Computed values

compound; space group; functional; remark; net magnetic moment μ [μB per atom]
BaTaAsO5; Pnma; r2SCAN; -; 0.00
Cu3TaTe2Se2; Cmm2; HSE06+D3; -; 0.00
Er2Pt; Pnma; r2SCAN; 4f moments left out; 0.00
La3Rh4Ge4; I4/mmm; PBEsol; -; 0.00
HfIrGa; P-62m; r2SCAN; the magnetic order is undecided; 0.02
Ni7Ga8; Pm-3m; r2SCAN; -; 0.00
ordered Ga0.8Al0.2As; Cmc21; r²SCAN+rVV10; -; 0.00
RhSiTe; P-3m1; r²SCAN+D4; -; 0.00
chalcopyrite CuGaTe2; I-42d; HSE06+D3; -; 0.00
YPd2Si; Pnma; r2SCAN; -; 0.00
sodium lanthanum disulfide; R-3m; PBEsol; -; 0.00
MgNb4Sn2Si; I4/mcm; r2SCAN; -; 0.00
BaTi2Al20; Fd-3m; r2SCAN; -; 0.00
CdAl2Te4; P3m1; vdW-DF3-opt2; -; 0.00
Zn3(PO4)2; P1; r²SCAN+rVV10; -; 0.00
CsSc4Ru2Te; P4/nmm; PBE; -; 0.12